Computed values

With r2SCAN+rVV10, we obtain for BaSe₂(201̄) (C2/c) (top layer Se, then Ba) a surface relaxation Δz of the outer Se atoms (relative to the slab center, outward positive) of -0.41 Å.

With r2SCAN, we obtain for V₃C₂(101̄0) (R3̄c) (top layer half a plane of V₃C₂, then V₃C₂) a surface relaxation Δz of the outer V atoms (relative to the slab center, outward positive) of -0.19 Å.